First-principles data

DFT (PBEsol) run on V2MoRu (space group Fm-3m, No. 225) (remark: without LO-TO splitting) finished: top optical phonon = 255 cm⁻¹
DFT (PBEsol) run on CsIrSe2 (space group R3m, No. 160) (remark: without LO-TO splitting) finished: top optical phonon = 218 cm⁻¹
DFT (r2SCAN) run on Al3P2Sb (space group P3m1, No. 156) (remark: without LO-TO splitting) finished: top optical phonon = 441 cm⁻¹
WC run on CuTl2PS2 (space group I-4m2, No. 119) (remark: without LO-TO splitting) finished: top optical phonon = 286 cm⁻¹
DFT (r2SCAN) run on Ti2Fe3P2 (space group R3m, No. 160) (remark: without LO-TO splitting) finished: top optical phonon = 380 cm⁻¹
PET-OMat-S (machine-learned potential) run on TaGaAl2 (space group I4/mmm, No. 139) (remark: without LO-TO splitting) finished: top optical phonon = 344 cm⁻¹
HSE03 run on LiCd2GaS4 (space group I-42m, No. 121), ε_biax = +1.5% in the (001) plane (remark: without LO-TO splitting) finished: top optical phonon = 338 cm⁻¹
PET-MAD-S 1.6 (machine-learned potential) run on In2Ga (space group C2/m, No. 12), with the lattice vectors of In2Sn (remark: without LO-TO splitting) finished: top optical phonon = 102 cm⁻¹
DFT (LDA) run on AsSeCl (space group P3m1, No. 156), pressure: 4 GPa (remark: without LO-TO splitting) finished: top optical phonon = 293 cm⁻¹
DFT (PBEsol) run on BaPt3 (space group R-3m, No. 166), uniaxial [11-20] strain of -3% (remark: without LO-TO splitting) finished: top optical phonon = 195 cm⁻¹
DFT (PBEsol) run on Sc2In2AlN5 (space group C2/m, No. 12) (remark: without LO-TO splitting) finished: top optical phonon = 625 cm⁻¹
DFT (PBEsol) run on ordered Ga0.5Al0.5P (space group R3m, No. 160) (remark: without LO-TO splitting) finished: top optical phonon = 439 cm⁻¹
DFT (r2SCAN) run on HfRuCoAl (space group F-43m, No. 216) (remark: without LO-TO splitting) finished: top optical phonon = 299 cm⁻¹
DFT (PBEsol) run on In2Ga2BAs5 (space group I-4m2), +3% uniaxial strain along [110] (remark: without LO-TO splitting) finished: top optical phonon = 504 cm⁻¹
CHGNet 0.3.0 (machine-learned potential) run on ReNi2 (space group Cmcm) (remark: without LO-TO splitting) finished: top optical phonon = 234 cm⁻¹
DFT (r2SCAN) run on BaAl2Se2Te2 (space group Cccm, No. 66) (remark: without LO-TO splitting) finished: top optical phonon = 402 cm⁻¹